Computed values

LDA run on Si₅C₄Ge [No. 156] finished: calculated bandgap = 0.00 eV
r2SCAN+D3(BJ) run on In₂Ga₂Se₃Te [No. 156] finished: calculated bandgap = 0.22 eV
HSE06@PBE run on H₄SnN₂F₂ [No. 12], +1.5% [001]/[010] shear strain finished: calculated bandgap = 4.59 eV
LAK run on HfTi3C3N [R3m], -1.5% biaxial strain in the (0001) plane, other dimensions held finished: calculated bandgap = 0.00 eV